## Sc₆As₂PS₃ (space group C2/m, no. 12)
DFT-PBEsol results
average volume per atom: 18.2 A^3/atom

## Ta4AsP7 (space group P1)
HISS results
average volume per atom: 15.9 A^3/atom

## ordered Ti₀.₅Hf₀.₅Si (space group Pmc2₁, no. 26), with the lattice vectors of TiNbSi₂
optB86b-vdW results
D(E) averaged from about 0.2 eV below to about 0.2 eV above E_F: 0.250 states/eV per atom

## Rh2O3(II)-type gallium oxide
DFT-r2SCAN results
lattice parameter a: 7.350 Å
unit-cell edge length b: 4.996 Å
cell parameter along the c axis: 5.110 Å
D_calc: 6.634 g cm⁻³
avg. NN distance r_NN: 1.935 Å
minimum first-shell coordination distance d_min of O: 1.930 Å
expt.: Ga2O3 (hexagonal): density 6440 kg/m³